DFT results

With r2SCAN+rVV10, we obtain for Bi₃TeS₆ [P1̄, No. 2] a net spin moment of 0.00 μB/atom.

Calculations on ZrNbRh₆ [P6₃/mmc, No. 194] with DFT-r2SCAN yield a net spin moment of 0.00 μB/atom.

With r2SCAN+rVV10, we obtain for K₃Nb(O₂)₄ [I4̄2m, No. 121] a net spin moment of 0.00 μB/atom.

With DFT-r2SCAN, we obtain for Ba₃SrNb₂O₉ [P6₃/m, No. 176] a net spin moment of 0.00 μB/atom.